First-principles data

[r2SCAN-D4/SMD//B3LYP-D4 with 12 explicit outer waters] loss of H⁺ from C4H4O4 to give C4H3O4⁻ in water, ligand, in any protonation state: maleate (remark: the method's mean absolute error on like measurements is 2.0 log units): pKa value at 25 °C = 1.0